With HSE06, we obtain for the (100) surface plane of tetragonal Cs2AgCuBr6 (cesium silver copper bromide) (I4/mmm) (d_slab = 14.8 Å) a calculated band gap Eg of 1.1 eV.

With r²SCAN+SOC, we obtain for Si_Ga in tetragonal intermetallic MgIr4Zn2Ga (P4/mmm) (1/4 substitution) (remark: doubtful: it includes the strain energy of another functional's geometry) a substitution energy of -1.1 eV.

Calculations on tetragonal W5As4 (tungsten arsenide) (I4/m) with PET-MAD-S 1.6 (machine-learned potential) yield a volume per atom of 17 Å^3/atom.

Calculations on rutile SnO2 (P42/mnm) with HSE06 yield an a-axis lattice constant of 4.755 Å and a lattice constant c of 3.188 Å. Measurements on it find a = 4.74 Å.

With r²SCAN, we obtain for As substituting for P in SnPS3 (P21/c) (1 in 8) (remark: doubtful: the cells may differ in a second way, such as a distortion that only some of them made, so their differences needn't come from the stated change) an a-axis lattice constant of 6.629 Å, a b-axis lattice constant of 7.614 Å, a lattice constant c of 11.87 Å and a relative change in mean atomic volume of 3.428 %.

Calculations on Cu_Ag (site 1 of 3) in monoclinic Y3Ag4InS8 (yttrium silver indium sulfide) (C2/m) (1/8 substitution) with GGA-PBEsol (remark: doubtful) yield a substitution energy of 0.1 eV.

Calculations on the orthorhombic GePtSi2Zr2(100) surface (Pmn21) (d_slab = 4.0 Å) with GGA-PBEsol yield a surface energy of 1.7 J/m2.

With r²SCAN+rVV10, we obtain for the (001) surface of Fe4Pt2Pd3 (C2/m) (15.3 Å film) a workfunction of 4.3 eV.